DFT results

Within DFT (PBEsol), YPaO4 in I41/amd (+1.5% biaxial strain in the (001) plane) is found to have a directional harmonic mean hole mass ⟨1/mh*⟩⁻¹ of 1.098 m_e, an E_strained − E_unstrained of 7.629 meV atom⁻¹ and an average in-plane stress (tensile positive) of 6.335 GPa.